Task: estimate the GGA-PBEsol result for trigonal BaCa2RuFe2O9 (space group P3m1).
Answer: volume 11 Å³/atom